First-principles data

| compound | symmetry | method | surface energy σ [J m⁻²] |
|---|---|---|---|
| monoclinic Zn2Sn2Sb3As(20-1) | #5 | r2SCAN+rVV10 | 0.7 |